Q: What does r²SCAN give for Pt migration by the interstitial mechanism in Ta4N3 (I4/mmm) (vacancy-ordered rock-salt structure)?
A: The Bader atomic charge of platinum in the transition-state configuration is -1.37 e, the transition-state platinum magnetic moment is 0 μ_B, the relaxation volume ΔV_rel at the transition state is 24.3 Å^3, the shortest Pt–Ta separation in the transition-state geometry is 2.28 Å and the shortest Pt–N separation in the transition-state geometry is 2.48 Å.

Q: What does G0W0@ωB97X-D3(BJ)//ωB97X-D3(BJ) give for gaseous IrFCl3 (name: trichlorofluoroiridium) (remark: not checked against measurements)?
A: The vertical ionization energy from occupied level 13 (counted from the HOMO, degenerate levels as one) is 13.2 eV, the vertical ionization energy from occupied level 14 (counted from the HOMO, degenerate levels as one) is 13.9 eV, the vertical ionization energy from occupied level 15 (counted from the HOMO, degenerate levels as one) is 14.2 eV, the vertical ionization energy from occupied level 16 (counted from the HOMO, degenerate levels as one) is 14.2 eV, the vertical ionization energy from occupied level 17 (counted from the HOMO, degenerate levels as one) is 14.4 eV and the vertical ionization energy from occupied level 18 (counted from the HOMO, degenerate levels as one) is 14.8 eV.

Task: estimate the PBEsol at r2SCAN's lattice result for C on Si's site next to Mg on Si's site in 4H-SiC (P63mc) (4H polytype, charge -2, C1 symmetry).
Answer: mean C–C distance (defect C to 2 neighbours) 1.610 Å

Q: What does r²SCAN give for an O atom (bonded to 3 Ga and 1 Zn; 3.33 Å from the defect) at an O vacancy holding one H (charge -1; as H on metal; the missing O was bonded to 1 Ga and 3 Zn; nearest metals Zn at 1.7 Å, Ga at 1.7 Å, Zn at 1.8 Å, Zn at 2.1 Å and Zn at 3.7 Å) in amorphous Ga-Zn oxide (Ga:Zn = 1:1) (remark: such values missed their lab check; a learned potential made the glass; it may ionize in a larger cell; metals trap two of the electrons)?
A: The C_Q(¹⁷O) is -3.01 MHz and the asymmetry η_Q of the quadrupole coupling tensor is 0.40.